Calculated properties

Formula, Space group, Case, Theory, Remark, Result
triclinic Ba3CoC4, "P-1, No. 2", -, HSE12, -, DOS near EF (about ±0.4 eV) 0.257 states/eV per atom
Fe5Ni3B4, Amm2, "neutral Fe vacancy (site 4 of 4), 36-atom cell, from the pure elements", HSE06, doubtful: it includes the strain energy of another functional's geometry, defect formation enthalpy ΔHf 1.38 eV
trigonal IrRhCoCu, "P3m1, No. 156", -, PBEsol, -, DOS near EF (about ±0.4 eV) 1.029 states/eV per atom; spin polarisation in the vicinity of the Fermi level 5.45 %; largest on-site spin moment 1.845 Bohr magnetons
monoclinic Cd2ZnS3, "Cm, No. 8", -, HSE06, -, median energy of optical excitations 6.848 eV
orthorhombic Au2Ag7InSn2, "Amm2, No. 38", "neutral Sn monovacancy (next to 6 Ag, 2 In and 4 Sn), 36-site supercell", r2SCAN, -, average displacement of first-nearest-neighbor atoms away from the defect site -0.076 angstrom; maximum host-atom displacement Δr_max 0.177 angstrom
hexagonal Ti5Ge3N, "P63/mcm, No. 193", "S substitutional on N, on 1 of 4 sublattice sites", r2SCAN+SOC, "doubtful: the average over energy may be far from the value at the Fermi level itself, and can even change the other way", DOS near EF (about ±0.4 eV) 0.552 states/eV per atom
orthorhombic YSc5Rh3Pd3, "Imm2, No. 44", -, PBEsol, -, ΔEf -0.90 eV per atom
rhombohedral RbTlC2O6, "R-3, No. 148", "neutral C monovacancy, 30-site supercell", HSE06, -, computed maximum gap around the Fermi energy 2.422 eV; computed HOMO-LUMO energy gap ΔEHL 2.422 eV
YIr3, C2/m, "(100) surface, 4.3 Å film", PBEsol, -, DOS near EF (about ±0.2 eV) 1.113 states/eV per atom
cubic PdAlPb, "F-43m, No. 216", -, PBEsol, -, DOS near EF (about ±0.4 eV) 0.339 states/eV per atom
monoclinic Hf2Zr3Se4Te6, "Cm, No. 8", "two-dimensional (2D) nanosheet, thickness of 2 layers", vdW-DF3-opt2, -, DOS near EF (about ±0.2 eV) 0.203 states/eV per atom
L12 FePd3, "Pm-3m, No. 221", "Al substitutional on Fe, Al doping level: 12.5%", PBEsol, -, unit cell dimension a 3.829 angstrom; average of the 12 shortest interatomic distances from the doping site 2.718 angstrom; relative variation of the volume per atom 0.112 %
tetragonal Co4CuGa5, "P4/mmm, No. 123", -, PET-OMat-S (machine-learned potential), -, Voigt–Reuss–Hill shear modulus 53.35 GPa; polycrystalline Young's modulus (Hill) 143.0 GPa; elastic tensor component C11 194.9 GPa; elastic tensor component C12 121.8 GPa; elastic tensor component C13 132.7 GPa; elastic tensor component C33 176.3 GPa
hexagonal Y3CuGa2Al3 (10-10), "P-62m, No. 189", 12.0 Å thin film, HSE06, -, computed energy gap 0.00 eV
orthorhombic Ag2HgGeS2Se2, "Fmm2, No. 42", -, PBEsol, -, ΔEf -0.20 eV per atom
monoclinic ordered Na0.5Li0.5O, "Cm, No. 8", -, HSE06, -, computed energy gap 3.45 eV
orthorhombic ordered AlP0.625Sb0.375, "Amm2, No. 38", "S substitutional on P (site 1 of 4), on 1 of 20 sublattice sites", r2SCAN, doubtful, substitution energy 0.42 eV
hexagonal SrHfCu4Al2, "P-6m2, No. 187", -, r2SCAN, -, unit cell dimension a 4.257 angstrom; unit-cell edge length c 9.017 angstrom
LiVSe2, R3m, "(11-20) surface, 16.8 Å film", SCAN+rVV10, doubtful: it includes the strain energy of another functional's geometry, E_surf 0.88 J m-2
SnGe4C, I-4m2, "(100) surface, 5.7 Å film, hydrogen-capped", PBEsol+D3(BJ), -, WF 3.93 eV
Ba6S5Te, C2/m, "Bi substituting for Te, 1 in 4", EV93, "doubtful: differences from other cells or methods may come from unequal k-meshes, smearings or other settings", largest on-site spin moment 0.362 Bohr magnetons
cubic HfFe5, "F-43m, No. 216", "neutral Hf on the Fe site (16-fold site), iron-rich, 24 atoms/cell", HSE06, doubtful: it includes the strain energy of another functional's geometry, defect formation enthalpy ΔHf 0.42 eV
monoclinic SrPdPO5, "C2/c, No. 15", "neutral O monovacancy (site 3 of 3), 32-site supercell", r2SCAN, -, average displacement of first-nearest-neighbor atoms away from the defect site -0.009 angstrom; maximum host-atom displacement Δr_max 0.824 angstrom
LaYNi4Sn2, P-6m2, -, PBEsol, -, frequency of the lowest Γ-point optical mode (negative values denote imaginary frequencies) 76.97 1/cm